First-principles data

GeIBr2 in C2/m was studied in rev-vdW-DF2, where its ΔHf equals -0.43 eV/atom.
Cu17Y2 in R-3m was studied in DFT (r2SCAN), where its ΔHf equals -0.11 eV/atom.
Within DFT (r2SCAN), CuGdSi in P-6m2 is found to have a ΔHf of -0.67 eV/atom.
SnYNdS in I41md was studied in r²SCAN+rVV10, where its ΔHf equals -1.56 eV/atom.